## LuSF (R-3m)
DFT-r2SCAN results
density: 6.82 g/cm³
energy above competing phases: 15 meV/atom
cohesive energy: 5.95 eV/atom
measured: LuSF (hexagonal β, P63/mmc): density = 6.73 g/cm³ (X-ray density)

## AcPbClF4 (R3m)
r2SCAN+rVV10 results
net moment: 0.00 μB/atom

## V2NaRb3O7 (C2/m)
DFT-HSE06 results
calculated band gap: 5.07 eV

## ullmannite-type NiSbSe
r2SCAN+rVV10 results
energy of formation: -0.33 eV/atom

## InCdNi3S2 (R-3m)
DFT-PBEsol results
phonon-limited resistivity at 300 K: 21.9 μΩ cm

## Ga3Mo2Zr3B (P63/mcm)
DFT-r2SCAN results
net moment: 0.00 μB/atom

## YOS (I4/mmm)
DFT-HSE06 results
calculated least direct gap: 3.11 eV

## Sc3ErO6 (Cc)
PBEsol, of the electrons alone, at long wavelengths results
refractive index: 2.122
birefringence: 0.007